Simulation summary

formula	space group	system	theory	remark	result
S/Cu(110) with 2.8 S atoms nm⁻² adsorbed on the originally clean surface	-	reaction H2S(g) → S(surface) + H2(g), lateral cell area of 0.72 nm²	RPBE//r²SCAN+rVV10	r2SCAN+rVV10 missed its lab check	mean reaction energy (from zero up to this coverage) -1.20 eV
amorphous In-Ga-Zn-O (In:Ga:Zn = 2:2:1)	-	O atom (neighbours Ga at 1.82 Å (which has 4 O), Zn at 2.04 Å (5 O), In at 2.20 Å (6 O)), undefected host, quenched structure no. 1	r²SCAN ΔSCF	not checked against measurements; a learned potential made the glass	core-level O 1s binding-energy shift (relative to its element's mean in the defect-free film) 0.24 eV
InGaZnO4 (amorphous, low density, 5.24 g/cm³)	-	Zn atom (bonded to 4 O; 3.88 Å from the defect) at interstitial H (charge -1; as H on metal; nearest metals Zn at 1.6 Å, Zn at 1.8 Å, Zn at 3.3 Å, Ga at 3.4 Å and Ga at 3.7 Å)	r²SCAN	such values missed their lab check; a learned potential made the glass; usually not the lowest form at this charge	quadrupole coupling C_Q of ⁶⁷Zn 35.2 MHz; field-gradient asymmetry η 0.16
gaseous RuCl(OH)⁻	-	quartet, anion of: chloro(hydroxo)ruthenium	ωB97X-D3(BJ)	-	Hirshfeld charge on the Ru atom -0.09 e; Hirshfeld charge on the Cl atom -0.49 e; Hirshfeld charge on the hydroxo ligand -0.42 e; Hirshfeld spin population on the Ru atom 2.74; Hirshfeld spin population on the Cl atom 0.12; Hirshfeld spin population on the hydroxo ligand 0.14
a Si dangling bond (backed by two Ge and one Si) near the interface of HfO2/SiO2 on Si0.75Ge0.25(001) strained to Si	-	0.6 Å into the Si0.75Ge0.25 from interface 4, the lower (001) face of Si0.75Ge0.25 against SiO2, total charge 0, reaction: Si-H + HF → Si-F + H2	r²SCAN	one path at one site in one model; the products have a lower arrangement; only H's modes are counted; not checked against measurements	zero-point correction to the forward barrier (with hydrogen) -0.113 eV; zero-point correction to the forward barrier (with deuterium) -0.080 eV; zero-point correction to the reverse barrier (with hydrogen) 0.000 eV; zero-point correction to the reverse barrier (with deuterium) 0.000 eV; zero-point correction to the reaction energy (with hydrogen) -0.113 eV; zero-point correction to the reaction energy (with deuterium) -0.080 eV
α-cristobalite SiO2(101) with 2.4 OSiMe3 and 2.4 OH per nm²	-	C atom (in C5H8O2; bonded to 2 C and O) of reacted acetylacetone (enol) (turned into C6H11O2 (with CH3 from the slab, on Si)), coverage 0.61 per nm²	HSE06 ΔSCF on r²SCAN+rVV10 geometries	not checked against measurements; one of several forms of this termination; other products may be lower	core-level C 1s binding-energy shift (relative to C bonded to O and 2 C in gaseous Hacac, 1.25, 1.43 and 1.50 Å from its heavy neighbours) -2.30 eV
scission of TiCl* into Ti* and Cl* on a TiN(100) surface exposing both N and Ti	-	-	optB88-vdW//rev-vdW-DF2	this method puts whole depositions too far uphill	reaction energy (each species adsorbed separately) 1.01 eV
amorphous Si3N4 with 4.3 NH2 and 4.3 NH per nm²	-	reaction [C6H4N3]* + Mo(CO)6 → [C6H4N3]Mo(CO)5* + CO at a full inhibitor layer of benzotriazole (bound by benzotriazole + NH2* → C6H4N3* + NH3; 3.4 per nm²), less one molecule per cell,, 1.16 nm² cell	rev-vdW-DF2//r²SCAN+rVV10	not checked against measurements; its edge-sharing tetrahedra may be unusually reactive; one patch of a glass that a learned potential made; the slab has a lower form	reaction energy (from the separated reactants to the adsorbed products) 0.54 eV
monoclinic HfO2(-111) hydroxylated to 2.3 bridged and 2.3 terminal OH groups/nm²	-	C atom (in C8H11O2Si; bonded to H and 2 C; one of 5 alike) of the adsorbed product of the step O-H* + SiPh(OMe)3 → O-SiPh(OMe)2* + MeOH, θ = 0.76 nm⁻²	r²SCAN ΔSCF on r²SCAN+rVV10 geometries	not checked against measurements; the product may have lower forms	core-level C 1s binding-energy shift (relative to C bonded to H and 2 C in gaseous SiPh(OMe)3, 1.39 and 1.40 Å from its heavy neighbours) -0.52 eV; initial-state part of the C 1s shift (relative to C bonded to H and 2 C in gaseous SiPh(OMe)3, 1.39 and 1.40 Å from its heavy neighbours) 0.16 eV; final-state (screening) part of the C 1s shift (relative to C bonded to H and 2 C in gaseous SiPh(OMe)3, 1.39 and 1.40 Å from its heavy neighbours) -0.68 eV
SiI4 adsorbed on Ru(0001)-(2×2)-O with 0.25 ML O in hcp hollows	-	molecularly adsorbed at 0.99 per nm²	vdW-DF2	at best metastable, as a reacted form is lower in r2SCAN+rVV10	shortest bond from adsorbate Si to surface O 1.73 Å
dissociative electron attachment to gas-phase (LiF)2 yielding LiF⁻ and LiF	-	-	B2GP-PLYP-D3(BJ)//ωB97X-D3(BJ)	not checked against measurements	thermochemical threshold energy at 0 K 2.26 eV
Cu substitution for Si at the (114)[1-10] symmetric tilt GB in C11b-type WSi2	-	one solute per 0.82 nm² of boundary area	r²SCAN	not checked against measurements	Rice-Wang change in the work of separation per solute atom (negative if embrittling) (solute at its most stable site on either fracture surface) 0.77 eV; change in the work of separation per area (solute at its most stable site on either fracture surface) 0.15 J/m²; free-surface segregation energy from a substitutional site in bulk WSi2 (negative if bound) (solute at its most stable site on either fracture surface) -0.51 eV
amorphous In-Ga-Zn oxide (In:Ga:Zn = 5:1:6)	-	O atom (bonded to 1 In and 3 Zn at 2.00 to 2.10 Å), defect-free, quenched sample 1	LAK on r²SCAN geometries	such values missed their lab check; a learned potential made the glass	quadrupole coupling C_Q of ¹⁷O 2.62 MHz
reaction of the HF2⁻ anion with Ge(SiH3)(OH)2–SiH3 (model compound for SiGe) that cleaves the Ge–Si linkage in water	-	1 further explicit water, etchant at 1 mol/L, associative path	ωB97M-V/C-PCM//B3LYP-D4	this method missed its lab check; rough, as its top isn't a saddle; with so few waters the separated reactants lie too high, so the etchant seems too reactive; ωB97M-V's barriers for Ge and SiGe are far above those from measured etch rates	Gibbs energy barrier at 25 °C (largest rise from the reactants or any minimum reached first) 124.7 kJ/mol; log10 of the Eyring rate per bond in s⁻¹ (25 °C, 1 mol/L of etchant) -9.0
the reaction Nb(cyclo[CCHCHCHCH])(Cp)* → Nb(Cp)* + cyclo[CCHCHCHCH]* on Si-terminated NbSi2(10-12)	-	-	rev-vdW-DF2	this method puts whole depositions too far uphill; the surface itself rearranges	reaction energy (each species adsorbed separately) -0.79 eV
AlN	P63mc	inversion domain boundary of the type IDB* on (10-10), under 2% compressive biaxial strain in the plane, repeated every 30 Å	HSE06 on r²SCAN geometries	not checked against measurements	theoretical band gap narrowing 0.083 eV; valence band edge relative to the perfect crystal's 0.064 eV; conduction band edge relative to the perfect crystal's -0.019 eV; theoretical band gap without the fault 5.758 eV
amorphous In-Ga-Zn-O (In:Ga:Zn = 4:2:3)	-	Zn atom (bonded to 4 O; 2.80 Å from the defect) at interstitial H (charge +1; as a hydroxyl; nearest metals Zn at 2.4 Å, Zn at 2.5 Å, Ga at 2.6 Å, In at 2.7 Å and In at 2.8 Å)	r²SCAN	such values missed their lab check; a learned potential made the glass	quadrupole coupling C_Q of ⁶⁷Zn 13.5 MHz; field-gradient asymmetry η 0.68
V_O–H complex near the a-SiO2/a-InGaZnO4 interface	-	1.3 Å from interface 1 on the amorphous InGaZnO4 side	HSE	one site in one model; the passivant doesn't stay bonded at the defect	net spin moment (charge state +3) 0.00 μB; length of the H atom's shortest bond, to O (charge state +3) 0.978 Å; intrinsic atomic orbital (IAO) charge of the H atom (charge state +3) 0.38 e
amorphous In-Ga-Zn-O (In:Ga:Zn = 1:3:2)	-	Ga atom (bonded to 4 O at 1.80 to 1.89 Å) (the 3rd highest in coupling of 4 such), undefected host, quenched structure no. 4	r²SCAN with semicore states	such values missed their lab check; a learned potential made the glass	quadrupole coupling C_Q of ⁷¹Ga -20.0 MHz
second transition state in the aqueous oxidation of the Si-Si bond of Si(GeH3)2(OH)-SiH3 (a cluster model of SiGe) by peracetic acid	-	3 further explicit waters, etchant at 1 mol/L, multistep oxidation; at this point: Si-O forms, Si-Si breaks and O-O breaks	ωB97M-V/SMD//B3LYP-D4	-	Si-Si Wiberg bond order (bond to the leaving group) 0.80; intrinsic atomic orbital charge on the central Si 0.84 e; intrinsic atomic orbital charge on the leaving Si 0.36 e
gas-phase dissociative electron attachment e⁻ + Si(NHSiMe3) → Si + NHSiMe3⁻	-	-	PBE0-D3(BJ)//ωB97X-D3(BJ)	not checked against measurements	thermochemical threshold energy at 0 K 2.91 eV
SiH3(NMe2) adsorbed on Si(100)-(2×1), with one F on each dimer atom	-	molecularly adsorbed at 0.85 per nm²	r²SCAN+rVV10	at best metastable, as a reacted form is lower in r2SCAN+rVV10	shortest nonbonded distance from adsorbate Si to surface F 3.03 Å; largest change in Si-H bond length on adsorption 0.043 Å; largest change in Si-N bond length on adsorption -0.013 Å
aqueous-phase [La(OH)3(H2O)4]	-	roughly pentagonal bipyramidal, singlet	ωB97M-V/SMD//B3LYP-D4 with no outer waters	-	HOMO energy -10.027 eV; LUMO energy (may be a diffuse state) 0.470 eV; continuum solvation energy -219.2 kJ/mol; dipole moment 11.13 D
bare silicon (001) wafer surface, 2×1 reconstructed	-	reaction SiH3CH3(g) → SiH2CH3* + H* (dissociative adsorption) at the two atoms of one dimer (bare Ge and bare Ge), 2.36 nm² slab cell	rev-vdW-DF2//r²SCAN+rVV10	not checked against measurements	adsorption energy before reaction (negative if bound) -0.46 eV; reaction energy (from the separated reactants to the product) -1.41 eV
monolayer H-WTe2 on a polar monolayer of α-In2Se3	-	2×2 on √3×√3 cells, rotated by 30°, the polar layer strained to fit, the polar layer's dipole towards H-WTe2, which lies on its fourfold side	HSE06-D3(BJ) on r²SCAN+rVV10 geometries	not checked against measurements	electrostatic potential step (vacuum above minus below) 1.425 V
bare Mo(110)	-	surface Mo atom (bonded to 10 Mo, and to B and Cl of the adsorbate; level with the adsorbate-free surface's top heavy atom; one of 2 alike) beside the adsorbed product of the step BCl3 → BCl2* + Cl*, coverage 0.89 per nm²	RPBE ΔSCF on r²SCAN+rVV10 geometries	its lab check passed, but had no case like this; the product may have lower forms	core-level Mo 3d5/2 binding energy (from the Fermi level, calibrated to one measured line) 227.75 eV; core-level Mo 3d5/2 binding-energy shift (relative to the substrate's own line) -0.15 eV
otherwise H-covered Ge(110)	-	reaction SiH3* + H* → SiH2* + H2(g) (elimination from an adsorbed fragment; the group's H leaves with the other site's H) at two bonded surface atoms (Ge-SiH3 and Ge-H), 1.36 nm² cell	r²SCAN+rVV10	not checked against measurements; other bonds change too	reaction energy (to the separated products) 1.64 eV; reaction energy (to the adsorbed products, before desorption) 1.59 eV; desorption energy of the gaseous product 0.05 eV
alpha-alumina	-	Al-site P, charge +1, spin 1/2, about C3 symmetry, nucleus: Al with 6 O at 1.83 to 1.97 Å, 3.67 Å from the atom with the most spin, mean of 3 alike	r²SCAN on HSE06 geometries	this charge is never the stable one; the isotropic part lacks core polarization	isotropic ²⁷Al hyperfine coupling a 5.70 MHz; axial ²⁷Al hyperfine coupling b (A∥ = a + 2b) 0.90 MHz
amorphous TiO2 surface bearing 4.1 OH groups per nm²	-	reaction [C6H5N]H* + Hf(NMe2)4 → [C6H5N]Hf(NMe2)3* + HNMe2 (Hf(NMe2)4 = tetrakis(dimethylamido)hafnium) at a full inhibitor layer of aniline (bound by aniline + OH* → C6H6N* + H2O; 2.7 per nm²), less one molecule per cell,, supercell area 1.46 nm², p_gas = 10 Pa	transition-state theory on r²SCAN+rVV10	not checked against measurements; one patch of a glass that a learned potential made; with estimated vibrations	log10 of the net rate per site in s⁻¹, ignoring competing reactions (150 °C) -7.1; log10 of the net rate per site in s⁻¹, ignoring competing reactions (250 °C) -3.2; log10 of the net rate per site in s⁻¹, ignoring competing reactions (350 °C) -1.7
loss of one H atom from adsorbed SiH4 to the Rh(111) surface, leaving SiH3* and H*, at a chlorine precoverage of 4.0 atoms per nm²	-	simulation cell of 1.01 nm² in the surface plane	harmonic transition-state theory on r²SCAN+rVV10//rev-vdW-DF2	the same calculation in rev-vdW-DF2 missed its lab check on clean surfaces' barriers; an adsorbed state may be short-lived; it may split as it lands; no saddle was found on the path; the slab's lower magnetic state isn't used; further bonds break past the saddle	log10 of the forward rate constant in s⁻¹ (200 °C) 12.0; log10 of the forward rate constant in s⁻¹ (300 °C) 12.3; log10 of the forward rate constant in s⁻¹ (400 °C) 12.5
one Ag atom filling a single Mo vacancy 2.4 Å beneath the Si-terminated (110) facet of Mo3Si	-	-	rev-vdW-DF2	this method missed its lab check on pure metals	substitution energy (Ag taken from solid Ag, Mo returned to solid Mo) 2.42 eV; segregation energy (from the like site 4.1 Å deep, negative if this site is favored) -0.31 eV
amorphous In2O3	-	O atom (bonded to 4 In; 3.07 Å from the defect) at interstitial H (charge -1; as H on metal; nearest metals In at 1.8 Å, In at 2.0 Å, In at 2.8 Å, In at 3.2 Å and In at 3.3 Å)	HSE06 on r²SCAN geometries	such values missed their lab check; a learned potential made the glass; usually not the lowest form at this charge	quadrupole coupling C_Q of ¹⁷O 3.26 MHz